compound  symmetry  theory  shear modulus G [GPa]  E [GPa]
hexagonal In$_{2}$BiAs$_{2}$  P-6m2, no. 187  r²SCAN+rVV10  14  39
rhombohedral NaRhS$_{2}$  R-3m, no. 166  r²SCAN  40  102
hexagonal LiBC  P6$_{3}$/mmc, no. 194  r²SCAN  140  324
monoclinic KNaTiCl$_{6}$  P2$_{1}$, no. 4  r²SCAN+U+rVV10  7  18
CdAl2S4  Imma  r²SCAN  10  29
orthorhombic ZnAlNOF$_{6}$  Pnma, no. 62  r²SCAN+rVV10  29  68
rhombohedral BiScAlTe$_{3}$  R-3m, no. 166  r²SCAN+D4  13  33
orthorhombic Y$_{2}$GaSi  Amm2, no. 38  r²SCAN  62  149
cubic Co$_{3}$Si$_{8}$  Pm-3m, no. 221  r²SCAN  81  208
rhombohedral Sc$_{3}$GaO$_{6}$  R-3, no. 148  r²SCAN  86  223
monoclinic ZnSn$_{2}$Br$_{6}$  Cm, no. 8  r²SCAN  4  11
tetragonal Co$_{7}$Ni$_{8}$Ga  P4/mmm, no. 123  r²SCAN  79  209